When thermal ALD of Ru on Ru(0001) using RuOF$_4$ and Si$_2$H$_6$ (doses: 10 Pa for 2 s then 100 Pa for 10 s, with 5 s purges) is calculated with a mean-field microkinetic model on RPBE//rev-vdW-DF2 (worse than guessing on published processes) (remark: this model missed its lab check; some by-products' volatility is assumed; self-limited growth), the net Ru growth per cycle (400 °C) is 1.4 atoms/nm².